First-principles data

| Compound | Space group | Case | Method | Remark | Result |
|---|---|---|---|---|---|
| wurtzite AlN | P63mc | Li on Al's site next to a vacancy of N, charge -2, spin 1/2, about Cs symmetry, nucleus: N with 4 Al at 1.88 to 1.90 Å, 1.9 Å from the atom with the most spin | HSE06 | the sign means little, as η is near 1 | C<sub>Q</sub>(¹⁴N) 0.10 MHz; nuclear quadrupole coupling asymmetry η 0.99 |
| GaN | - | Rh<sub>i</sub>, charge 0, spin 1/2, about C1 symmetry, nucleus: N with 3 Ga at 1.85 to 2.10 Å and 1 Rh at 1.92 Å, 1.92 Å from the atom with the most spin | HSE06 | the sign means little, as η is near 1 | C<sub>Q</sub>(¹⁴N) -1.01 MHz; nuclear quadrupole coupling asymmetry η 0.97 |
| h-BN | P6<sub>3</sub>/mmc | Be<sub>B</sub>–Be<sub>B</sub> pair, at the measured lattice, charge -1, spin 1/2, about C2 symmetry, nucleus: N with 2 B at 1.41 Å and 1 Be at 1.56 Å, 2.59 Å from the atom with the most spin, mean of 2 alike | r2SCAN on HSE06 geometries | - | C<sub>Q</sub>(¹⁴N) -1.88 MHz; Voronoi spin population of the atom 0.057 electrons |